First-principles data

transition-state theory on r²SCAN+rVV10 gives one HF molecule in amorphous SiO2 (at one cell's bottleneck, in a ring of 10 Si and 10 O atoms, centred 2.34 Å from the nearest atom of the undisturbed glass, closest contact H to O 1.68 Å) (remark: not checked against measurements; a learned potential made the glass; may hold only below about 10^4 Pa; uncertain by an order of magnitude or more; a real film may be far more permeable) a log10 of the permeability in mol/(m s Pa) (that cell's, dilute gas, 25 °C) of -15.4.